Simulation summary

compound  symmetry  case  method  result  observed
BiSbTe3  -  sheet, both in-plane lattice constants changed by -0.5%  PBEsol  lowest optical phonon at the zone centre (negative if imaginary) 43.19 cm⁻¹  -
MgSiAs2  Pna2_1, #33  -  MACE-MPA-0 (machine-learned potential)  lowest optical phonon at the zone centre (negative if imaginary) 60.58 cm⁻¹  -
Sr3PbF8  Pm-3m, #221  -  PBE  lowest optical phonon at the zone centre (negative if imaginary) 81.41 cm⁻¹; mean electronic relative permittivity 2.474; long-wavelength refractive index (mean over directions) 1.573; birefringence (extraordinary less ordinary index) 0.000  -
WNi  P4/mmm, #123  -1.6% isotropic strain within the (001) plane  r2SCAN  lowest optical phonon at the zone centre (negative if imaginary) 173.8 cm⁻¹  -
PdPtTe2  P-3m1  -  MACE-MPA-0 (machine-learned potential)  lowest optical phonon at the zone centre (negative if imaginary) 38.34 cm⁻¹  -
HfZrO4  P-4m2, #115  -  r²SCAN+D3(BJ)+SOC  lowest optical phonon at the zone centre (negative if imaginary) 86.72 cm⁻¹  -
ThO2  Fm-3m  -  PBEsol  lowest optical phonon at the zone centre (negative if imaginary) 280.5 cm⁻¹; mean electronic relative permittivity 4.904; long-wavelength refractive index (mean over directions) 2.215; birefringence (extraordinary less ordinary index) 0.000  electronic permittivity = 4.3 (square of refractive index above lattice frequencies), refractive index = 2.2 (visible spectrum)
CdBe3SSe3  R3m, #160  -  PET-OMAD-S+D3(BJ) (machine-learned potential)  lowest optical phonon at the zone centre (negative if imaginary) 78.19 cm⁻¹  -
RuCuAl2  P4/mmm, #123  (100) in-plane biaxial strain of -3%, no out-of-plane cell relaxation  PET-OMat-S (machine-learned potential)  lowest optical phonon at the zone centre (negative if imaginary) 159.9 cm⁻¹  -
Hg4S2SeTe  P3m1, #156  -  Stillinger-Weber (force field)  lowest optical phonon at the zone centre (negative if imaginary) 30.71 cm⁻¹  -
RuPt  P4/mmm, #123  +0.8% isotropic strain within the (001) plane  PBEsol  lowest optical phonon at the zone centre (negative if imaginary) 163.5 cm⁻¹  -
CrB-type CaSi  -  at a pressure of 4 GPa  PBEsol  lowest optical phonon at the zone centre (negative if imaginary) 163.3 cm⁻¹  -
PtAu  P4/mmm, #123  -  PET-OMAD-S (machine-learned potential)  lowest optical phonon at the zone centre (negative if imaginary) 107.3 cm⁻¹  -
Hg2ZnTe3  C2, #5  (100) in-plane biaxial strain of +2%, no out-of-plane cell relaxation  PBEsol  lowest optical phonon at the zone centre (negative if imaginary) 23.59 cm⁻¹  -
CdZnS2  R3m, #160  -  LDA  lowest optical phonon at the zone centre (negative if imaginary) 49.41 cm⁻¹  -
ScAg2Cd  Fm-3m  -  PET-OMAD-S (machine-learned potential)  lowest optical phonon at the zone centre (negative if imaginary) 97.61 cm⁻¹  -